DFT results

crystal & system & method & remark & result \\
\hline
a-In-Zn-O (cation ratio In:Zn = 1:3) & Zn atom (bonded to 4 O; 3.92 Å from the defect) at an O vacancy (charge 0; the missing O was bonded to 1 In and 3 Zn; nearest metals Zn at 1.6 Å, Zn at 1.8 Å, In at 1.9 Å, Zn at 3.1 Å and Zn at 3.2 Å) & HSE06 on r2SCAN geometries & such values missed their lab check; a learned potential made the glass; it may ionize in a larger cell & QCC C_Q for Zn-67 27.8 MHz \\
amorphous InGaZnO4 of low density (4.75 g/cm³) & Zn atom (bonded to 3 O; 3.68 Å from the defect) at interstitial H (charge +1; as a hydroxyl; nearest metals Zn at 2.5 Å, Ga at 2.6 Å, Zn at 2.6 Å, In at 2.6 Å and In at 2.8 Å) & r²SCAN & such values missed their lab check; a learned potential made the glass & QCC C_Q for Zn-67 51.0 MHz; η_Q 0.46 \\
amorphous InGaZnO_x (In/Ga/Zn molar ratio 1/3/6) & Zn atom (bonded to 5 O; to 4 O without the defect; 2.62 Å from the defect) at an O vacancy holding two H (charge 0; as two H on metals; the missing O was bonded to 1 Ga and 3 Zn; nearest metals Zn at 2.0 Å, Zn at 2.1 Å, Ga at 2.6 Å, Zn at 2.8 Å and Zn at 3.3 Å) & r²SCAN & such values missed their lab check; a learned potential made the glass & QCC C_Q for Zn-67 -30.1 MHz; η_Q 0.84 \\
amorphous InGaZnO_x (In/Ga/Zn molar ratio 1/1/4) & Zn atom (bonded to 4 O at 1.95 to 2.02 Å), undefected host, quenched structure no. 3 & HSE06 on r2SCAN geometries & such values missed their lab check; a learned potential made the glass & QCC C_Q for Zn-67 16.5 MHz \\
a-In-Zn-O (cation ratio In:Zn = 1:1) & Zn atom (neighbours O at 1.96, 1.97 and 1.98 Å; H at 1.76 Å; nearest metal Zn at 2.76 Å; 1.76 Å from the defect) at an O vacancy holding one H (charge +1; as H on metal; the missing O was bonded to 1 In and 3 Zn; nearest metals Zn at 1.7 Å, In at 2.2 Å, Zn at 2.4 Å, Zn at 2.5 Å and In at 3.3 Å) & r²SCAN & such values missed their lab check; a learned potential made the glass & QCC C_Q for Zn-67 10.7 MHz; η_Q 0.65 \\
amorphous InGaZnO_x (In/Ga/Zn molar ratio 5/1/6) & Zn atom (bonded to 4 O; 3.45 Å from the defect) at an O vacancy holding one H (charge -1; as H on metal; the missing O was bonded to 1 In and 3 Zn; nearest metals Zn at 1.6 Å, Zn at 1.8 Å, In at 2.0 Å, Zn at 2.2 Å and Zn at 3.1 Å) & r²SCAN & such values missed their lab check; a learned potential made the glass; it may ionize in a larger cell; metals trap two of the electrons, and in HSE06 such forms are almost never as stable as charge +1; the sign means little, as η is near 1 & QCC C_Q for Zn-67 -11.9 MHz; η_Q 0.98 \\
amorphous In-Zn oxide (In:Zn = 2:1) & Zn atom (neighbours O at 1.92, 1.99 and 2.07 Å; H at 1.61 Å; nearest metal Zn at 2.74 Å; 1.61 Å from the defect) at interstitial H (charge -1; as H on metal; nearest metals Zn at 1.6 Å, Zn at 1.7 Å, In at 3.0 Å, Zn at 3.3 Å and In at 3.4 Å) & HSE06 on r2SCAN geometries & such values missed their lab check; a learned potential made the glass; usually not the lowest form at this charge & QCC C_Q for Zn-67 -23.7 MHz; η_Q 0.50 \\
amorphous InGaZnO_x (In/Ga/Zn molar ratio 4/2/3) & Zn atom (bonded to 4 O; 3.67 Å from the defect) at an O vacancy holding two H (charge +2; as one H on metal and a hydroxyl; the missing O was bonded to 3 In; nearest metals In at 2.0 Å, In at 2.2 Å, In at 2.2 Å, Ga at 3.0 Å and Zn at 3.1 Å) & HSE06 on r2SCAN geometries & such values missed their lab check; a learned potential made the glass & QCC C_Q for Zn-67 -32.5 MHz \\
amorphous In-Zn oxide (In:Zn = 1:2) & Zn atom (bonded to 4 O at 1.91 to 2.02 Å) (the higher in coupling of 2 such), defect-free, quenched sample 1 & HSE06 on r2SCAN geometries & such values missed their lab check; a learned potential made the glass & QCC C_Q for Zn-67 30.7 MHz \\
amorphous InGaZnO_x (In/Ga/Zn molar ratio 1/1/2) & Zn atom (bonded to 4 O; 2.86 Å from the defect) at interstitial H (charge -1; as H on metal; nearest metals Zn at 1.8 Å, In at 1.9 Å, Zn at 2.9 Å, Ga at 3.0 Å and Zn at 3.2 Å) & HSE06 on r2SCAN geometries & such values missed their lab check; a learned potential made the glass; usually not the lowest form at this charge & QCC C_Q for Zn-67 -23.6 MHz \\
a-Ga-Zn-O (cation ratio Ga:Zn = 1:5) & Zn atom (bonded to 4 O; 3.34 Å from the defect) at an O vacancy holding one H (charge -1; as H on metal; the missing O was bonded to 4 Zn; nearest metals Zn at 1.4 Å, Zn at 1.6 Å, Zn at 1.8 Å, Zn at 2.2 Å and Zn at 3.6 Å) & HSE06 on r2SCAN geometries & such values missed their lab check; a learned potential made the glass; metals trap two of the electrons, and in HSE06 such forms are almost never as stable as charge +1 & QCC C_Q for Zn-67 17.3 MHz \\
amorphous InGaZnO_x (In/Ga/Zn molar ratio 3/1/2) & Zn atom (bonded to 4 O; 2.79 Å from the defect) at interstitial H (charge -1; as a hydroxyl; nearest metals In at 2.4 Å, In at 2.5 Å, Ga at 2.6 Å, Zn at 2.7 Å and Zn at 2.8 Å) & r²SCAN & such values missed their lab check; a learned potential made the glass; metals trap two of the electrons, and in HSE06 such forms are almost never as stable as charge +1 & QCC C_Q for Zn-67 -21.2 MHz; η_Q 0.21 \\
amorphous Ga-Zn oxide (Ga:Zn = 1:1) & Zn atom (bonded to 4 O; 3.46 Å from the defect) at an O vacancy holding one H (charge -1; as H on metal; the missing O was bonded to 2 Ga and 1 Zn; nearest metals Ga at 1.9 Å, Zn at 1.9 Å, Ga at 2.4 Å, Zn at 3.2 Å and Ga at 3.3 Å) & HSE06 on r2SCAN geometries & such values missed their lab check; a learned potential made the glass; metals trap two of the electrons, and in HSE06 such forms are almost never as stable as charge +1 & QCC C_Q for Zn-67 -14.6 MHz \\
amorphous InGaZnO_x (In/Ga/Zn molar ratio 2/1/1) & Zn atom (bonded to 5 O at 1.96 to 2.42 Å), undefected host, quenched structure no. 4 & LAK on r2SCAN geometries & such values missed their lab check; a learned potential made the glass & QCC C_Q for Zn-67 34.6 MHz \\
amorphous In-Ga-Zn oxide (In:Ga:Zn = 2:1:3) & Zn atom (bonded to 4 O; 3.81 Å from the defect) at an O vacancy (charge 0; the missing O was bonded to 1 In, 2 Ga and 1 Zn; nearest metals Ga at 1.5 Å, In at 1.9 Å, Zn at 2.0 Å, Ga at 2.4 Å and In at 3.2 Å) & r²SCAN & such values missed their lab check; a learned potential made the glass; the sign means little, as η is near 1 & QCC C_Q for Zn-67 -14.2 MHz; η_Q 0.90 \\
a-Ga-Zn-O (cation ratio Ga:Zn = 1:2) & Zn atom (bonded to 3 O and 1 H; to 4 O without the defect; 1.56 Å from the defect) at an O vacancy holding one H (charge -1; as H on metal; the missing O was bonded to 2 Ga and 1 Zn; nearest metals Zn at 1.6 Å, Ga at 1.8 Å, Zn at 3.0 Å, Ga at 3.2 Å and Zn at 3.3 Å) & HSE06 on r2SCAN geometries & such values missed their lab check; a learned potential made the glass; metals trap two of the electrons, and in HSE06 such forms are almost never as stable as charge +1 & QCC C_Q for Zn-67 -19.1 MHz \\
amorphous InGaZnO_x (In/Ga/Zn molar ratio 1/3/2) & Zn atom (bonded to 4 O; 3.99 Å from the defect) at an O vacancy (charge +2; the missing O was bonded to 1 In, 1 Ga and 1 Zn; nearest metals Zn at 2.4 Å, In at 2.9 Å, Ga at 3.2 Å, Ga at 3.3 Å and Ga at 3.4 Å) & LAK on r2SCAN geometries & such values missed their lab check; a learned potential made the glass & QCC C_Q for Zn-67 37.9 MHz \\
amorphous InGaZnO_x (In/Ga/Zn molar ratio 5/1/3) & Zn atom (bonded to 5 O at 2.01 to 2.14 Å), undefected host, quenched structure no. 2 & r²SCAN & such values missed their lab check; a learned potential made the glass & QCC C_Q for Zn-67 15.8 MHz; η_Q 0.64 \\
a-In-Zn-O (cation ratio In:Zn = 1:5) & Zn atom (neighbours O at 1.99, 2.00 and 2.04 Å; H at 1.66 Å; nearest metal Zn at 2.97 Å; 1.66 Å from the defect) at interstitial H (charge -1; as H on metal; nearest metals Zn at 1.7 Å, Zn at 1.7 Å, In at 2.7 Å, In at 3.0 Å and Zn at 3.0 Å) & r²SCAN & such values missed their lab check; a learned potential made the glass; usually not the lowest form at this charge & QCC C_Q for Zn-67 -18.1 MHz; η_Q 0.48 \\
amorphous InGaZnO_x (In/Ga/Zn molar ratio 2/1/2) & Zn atom (bonded to 3 O; to 4 O without the defect; 3.72 Å from the defect) at interstitial H (charge -1; as a hydroxyl; nearest metals Zn at 2.3 Å, Zn at 2.4 Å, In at 2.5 Å, In at 2.7 Å and In at 3.3 Å) & LAK on r2SCAN geometries & such values missed their lab check; a learned potential made the glass; metals trap two of the electrons, and in HSE06 such forms are almost never as stable as charge +1; includes a lasting rearrangement of the glass & QCC C_Q for Zn-67 53.3 MHz \\